First-principles data

The C_{O}-Na_{i} associate in alpha-quartz SiO2 [P3_221, trigonal] (charge -1, C1 symmetry, atom: the defect's C, with 3 Si as neighbours) was studied in RPBE at r2SCAN's lattice, where its Einstein wavenumber ν̃_E in the stiffest direction with the remaining atoms held fixed equals 1029 cm⁻¹.
Within RPBE at r2SCAN's lattice, the P_{Al} defect in alpha-Al2O3 (charge +2, C3 symmetry, atom: the defect's P, with 6 O as neighbours) is found to have an Einstein wavenumber ν̃_E in the stiffest direction with the remaining atoms held fixed of 558 cm⁻¹.
Within HSE06 at r2SCAN's lattice, the N_{C}-O_{C} associate in 4H-SiC [P6_3mc, hexagonal] (4H polytype, charge +1, C1 symmetry, atom: the defect's N, with 3 Si as neighbours) is found to have an Einstein wavenumber ν̃_E in the stiffest direction with the remaining atoms held fixed of 711 cm⁻¹.
The N_{O}-O_{N} associate in Si2N2O [Cmc2_1, orthorhombic] (charge -2, C1 symmetry, atom: the defect's O, with 2 Si as neighbours) was studied in RPBE at r2SCAN's lattice (remark: the structure may be metastable in r2SCAN), where its Einstein wavenumber ν̃_E in the stiffest direction with the remaining atoms held fixed equals 546 cm⁻¹.
The S_{Si}-N_{i} associate in diamond cubic Si (charge +1, Cs symmetry, atom: the defect's S, with 3 Si as neighbours) was studied in r2SCAN, where its Einstein wavenumber ν̃_E in the stiffest direction with the remaining atoms held fixed equals 292 cm⁻¹, its second-highest vibrational wavenumber from the single-atom partial Hessian (all other atoms frozen) equals 277 cm⁻¹ and its ν̃_E (softest axis, all other atoms fixed) equals 200 cm⁻¹.
C on O's site next to N on O's site in monoclinic HfO2 [P21/c] (charge +2, at a 3-fold site of O, C1 symmetry, atom: the defect's N, with 1 C and 3 Hf as neighbours) was studied in r2SCAN, where its Einstein wavenumber ν̃_E in the stiffest direction with the remaining atoms held fixed equals 1179 cm⁻¹, its second-highest vibrational wavenumber from the single-atom partial Hessian (all other atoms frozen) equals 420 cm⁻¹ and its ν̃_E (softest axis, all other atoms fixed) equals 375 cm⁻¹.
The Mg_{Si}-O_{N} associate in β-Si3N4 (charge -1, Cs symmetry, atom: the defect's O, with 2 Si and 1 Mg as neighbours) was studied in RPBE at r2SCAN's lattice, where its Einstein wavenumber ν̃_E in the stiffest direction with the remaining atoms held fixed equals 775 cm⁻¹.
Within r2SCAN, the Mg_{Zr}-H_{i} associate in monoclinic ZrO2 (charge -1, C1 symmetry, atom: the defect's H, with 1 O, 1 Mg and 1 Zr as neighbours) is found to have an Einstein wavenumber ν̃_E in the stiffest direction with the remaining atoms held fixed of 3150 cm⁻¹, a second-highest vibrational wavenumber from the single-atom partial Hessian (all other atoms frozen) of 1104 cm⁻¹ and a ν̃_E (softest axis, all other atoms fixed) of 714 cm⁻¹.
The O_{N}-V_{Ga} associate in hexagonal GaN (charge -2, Cs symmetry, atom: the defect's O, with 3 Ga as neighbours) was studied in r2SCAN, where its Einstein wavenumber ν̃_E in the stiffest direction with the remaining atoms held fixed equals 585 cm⁻¹, its second-highest vibrational wavenumber from the single-atom partial Hessian (all other atoms frozen) equals 566 cm⁻¹ and its ν̃_E (softest axis, all other atoms fixed) equals 312 cm⁻¹.
N on C's site next to O on C's site in C [Fd-3m] (charge +1, C3v symmetry, atom: the defect's O, with 3 C as neighbours) was studied in r2SCAN, where its Einstein wavenumber ν̃_E in the stiffest direction with the remaining atoms held fixed equals 724 cm⁻¹, its second-highest vibrational wavenumber from the single-atom partial Hessian (all other atoms frozen) equals 708 cm⁻¹ and its ν̃_E (softest axis, all other atoms fixed) equals 657 cm⁻¹.
The O_{i}-O_{i} associate in bixbyite In2O3 [Ia-3, cubic] (charge 0, C1 symmetry, atom: the other of the defect's two O, with 1 O and 2 In as neighbours) was studied in r2SCAN, where its Einstein wavenumber ν̃_E in the stiffest direction with the remaining atoms held fixed equals 688 cm⁻¹, its second-highest vibrational wavenumber from the single-atom partial Hessian (all other atoms frozen) equals 512 cm⁻¹ and its ν̃_E (softest axis, all other atoms fixed) equals 217 cm⁻¹.